Calculated properties

Compound, Symmetry, Theory, Remark, Formation energy from the elements [eV/atom], lab value
orthorhombic Al2GaSb3, "Cmc21, No. 36", r2SCAN+D3(BJ)-ATM, -, -0.22, -
tetragonal Co6TiTa, "P4/mmm, No. 123", r2SCAN+rVV10, -, -0.09, -
trigonal ordered Ta0.5Nb0.5Mo2, "P-3m1, No. 164", optB88-vdW, -, -0.10, -
KLuS2, R-3m, SOGGA, -, -1.84, -
tetragonal GaIn2Zr3, "P4/mmm, No. 123", PET-OMat-S (machine-learned potential), -, -0.40, -
rhombohedral Fe2LuLaO6, "R32, No. 155", DFT (LDA), doubtful: it includes the strain energy of another functional's geometry, -2.57, -
orthorhombic IrRuY, "Imma, No. 74", r2SCAN+SOC, -, -0.62, -
WO3, P21/c, DFT-PBEsol, -, -2.21, "WO3 (yellow, P21/c): formation enthalpy = -200.8 kcal/mol (298 K)"
trigonal Mo2ZrS8, "P-3m1, No. 164", r2SCAN+D3(BJ), -, -0.68, -
orthorhombic Y2S2Te, "Immm, No. 71", MACE-MPA-0 (machine-learned potential), -, -1.88, -
orthorhombic W2HfC2, "Immm, No. 71", SevenNet-l3i5 (machine-learned potential), -, -0.32, -
monoclinic Na3Fr2I2Br3, "C2/m, No. 12", PET-MAD-S 1.6 (machine-learned potential), -, -1.81, -
cubic IrNbTaV, "F-43m, No. 216", PET-OMAD-S (machine-learned potential), -, -0.34, -
Ti2Si3C5, I-4m2, r2SCAN+rVV10, doubtful: it includes the strain energy of another functional's geometry, -0.27, -
CoCu, Pm-3m, TM, -, 0.28, -
cubic Co4PtSc, "F-43m, No. 216", SevenNet-l3i5 (machine-learned potential), -, -0.32, -
AgIn2AsS2, I-4m2, MACE-MPA-0 (machine-learned potential), -, -0.36, -
tetragonal Al2Nb3, "P4/mbm, No. 127", hybrid DFT (HSE06), -, -0.38, -
MnCrAl, P4/nmm, DFT (LDA), -, -0.21, -
B5PAsSb3, R3m, DFT-PBEsol, -, 0.23, -
hexagonal ordered Rb0.5Li0.5O, "P63/mmc, No. 194", DFT (LDA), -, -1.46, -
Mn2GeSiAs4, I-4, BEEF-vdW, not the ground state, 0.01, -
rhombohedral Al5P3Bi2, "R3m, No. 160", PET-OMat-S (machine-learned potential), -, -0.22, -
cubic In4WHf, "F-43m, No. 216", DFT (r2SCAN), -, 0.67, -
trigonal SbB3P2As2, "P3m1, No. 156", DFT (LDA), -, -0.12, -
tetragonal Al2CuCo, "P4/mmm, No. 123", OFR2, -, -0.39, -
tetragonal NiZrSi2, "P4mm, No. 99", r2SCAN+rVV10, -, -0.52, -
rhombohedral Zn5S2SeTe2, "R3m, No. 160", hybrid DFT (HSE06), -, -0.75, -
Cd4SSeTe2, I-42m, MACE-MPA-0 (machine-learned potential), -, -0.54, -
rhombohedral Au2NiSr, "R3m, No. 160", DFT-PBEsol, -, -0.32, -
orthorhombic IrRu7, "Cmm2, No. 35", PET-MAD-S 1.6 (machine-learned potential), -, -0.03, -
orthorhombic CSi2Ge3, "Imm2, No. 44", DFT-PBEsol, -, 0.30, -